DFT results

Task: estimate the r²SCAN on r²SCAN+rVV10 geometries result for an N atom (in C4H12NSi; bonded to 2 C and Si) of the adsorbed product of the step O-H* + SiH2(NEt2)2 → O-SiH2(NEt2)* + HNEt2 on hydroxylated (001) face of anatase-phase TiO₂ bearing 4.7 terminal OH groups per square nanometer (areal coverage of 0.78 per square nanometer) (remark: the real surface's full reconstruction is left out; the product may have lower forms).
Answer: Bader charge of N (ground state) -1.58 e, Bader charge of N (with the core hole, counting its charge) -1.34 e and adsorbate's gain of Bader electrons with the core hole (which overstates the charge transfer) 0.11